First-principles data

Al2PAs [R3m], +2% biaxial strain in the (0001) plane / GFN1-xTB (tight binding) / total energy per atom referenced to zero strain 7.372 meV per atom / mean in-plane stress σ∥ (positive = tensile) 2.657 GPa
Dy2MnSbO7 [No. 74] / PBE+U / volume per atom 13 Å³ per atom
bismuth aluminum oxide BiAlO3 [No. 160] / DFT-PBE / volume per atom 11 Å³ per atom
NbCrCSi [R3m], at 6 GPa / PW91 / DOS near EF (about ±0.2 eV) 0.871 states/eV per atom / average vF 2.657 10⁵ m/s / electron spin polarization in an energy window around EF -15.36 % / max. atomic spin moment ms 0.573 Bohr magnetons
marcasite-type iron diphosphide [No. 58], (001) in-plane biaxial strain of +3% / DFT-PBEsol (remark: doubtful) / total energy per atom referenced to zero strain 34.31 meV per atom
scandium gallium oxide ScGaO3 [No. 8] / DFT-PBE / volume per atom 12 Å³ per atom
LaNbO4 (lanthanum niobate) [No. 88], (001) in-plane biaxial strain of -0.75% / DFT-PBE / total energy per atom referenced to zero strain 1.310 meV per atom / mean in-plane stress σ∥ (positive = tensile) -1.750 GPa
rock-salt lanthanum monotelluride / DFT-PBEsol / ρ 6.788 g/cm^3 / nearest-neighbor distance averaged over all atoms 3.194 Å / lattice constant a 6.389 Å / average distance from the Te site to its 6 nearest neighbors 3.194 Å [observed: density = 6.68 g/cm³ (cubic, theoretical density), a = 6.41 Å (rock-salt)]
HfZr3O8 [P-4m2], +2% uniaxial strain along [110] / DFT-PBEsol / total energy per atom referenced to zero strain 5.643 meV per atom / axial stress under uniaxial loading (tensile positive) 8.503 GPa
SnGeSi6 [No. 111], at 1.5 GPa / DFT-PBEsol / lattice constant a 5.561 Å / lattice parameter c 5.569 Å / ρ 3.469 g/cm^3 / nearest-neighbor distance averaged over all atoms 2.387 Å / shortest Si–neighbor distance in the first coordination shell 2.363 Å / longest Si–neighbour distance in the first coordination sphere 2.516 Å
CoRh [C2/m] / DFT-PBE / DOS near EF (about ±0.2 eV) 1.622 states/eV per atom / average vF 2.596 10⁵ m/s / electron spin polarization in an energy window around EF -8.29 % / max. atomic spin moment ms 1.739 Bohr magnetons / intraband plasma frequency ωp (isotropic average) 5.652 eV / direction-averaged ρλ 5.388 10⁻¹⁶ Ω m²
hafnium zirconium sulfide HfZrS4 [No. 11] / DFT (LDA) / theoretical minimum direct band gap 0.636 eV
WMoS4 [P-6m2], at 1.5 GPa / PBE+D3(BJ) / lattice constant a 3.138 Å / lattice parameter c 11.89 Å / ρ 6.684 g/cm^3 / nearest-neighbor distance averaged over all atoms 2.398 Å
lanthanum aluminum carbide LaAl3C3 [No. 194], at 3 GPa / BLYP / DOS near EF (about ±0.4 eV) 0.164 states/eV per atom
intermetallic TaMo3 [No. 123] / DFT-PBE / DOS near EF (about ±0.2 eV) 0.496 states/eV per atom
intermetallic Ag3Cd [No. 194], -0.75% uniaxial deformation along [0001] / MACE-MPA-0 (machine-learned potential) / total energy per atom referenced to zero strain 0.309 meV per atom / axial stress under uniaxial loading (tensile positive) -0.705 GPa